First-principles data

Compound; Symmetry; Case; Theory; Remark; Bulk elastic modulus [GPa]
MnPt4Zn; P4/mmm, #123; -; DFT-HSE06; not the ground state; 205
Al4BP5; I-4m2, #119; constrained to the Ga4BP5 lattice; GFN1-xTB (tight binding); -; 68
BaGd2Se3; P-3m1; on the lattice of BaLa2Se3; PET-OMat-S (machine-learned potential); -; 34
LaPtAuZn2; P4/nmm, #129; -; PET-MAD-S 1.6 (machine-learned potential); doubtful: it relaxed to a cell whose proportions differ from the given one's by over 8%; 104
Pd2Se3; R-3m, #166; -; r2SCAN+rVV10; -; 81
LaCoSiP; P4/nmm, #129; -; DFT-r2SCAN; -; 97
WF4; I4/mmm, #139; -; rVV10; -; 60
Bi6Se5; C2/m, #12; -; PET-MAD-S 1.6 (machine-learned potential); -; 34